Calculations on monoclinic CdMg2Se4TeZn2 in Cm, monoclinic (Cm order with 50% unlike pairs) with HSE06 (remark: doubtful: it includes the strain energy of another functional's geometry) yield a total energy with respect to the Cm configuration with 47% unlike-atom pairs of -1.258 meV atom⁻¹.